| Compound | Space group | Method | Calculated Eg [eV] |
|---|---|---|---|
| orthorhombic Ce2O2Se | Pnnm | hybrid DFT (HSE06) | 2.56 |
| monoclinic SrLaFeMoO6 | P2_1 | DFT (r2SCAN) | 0.00 |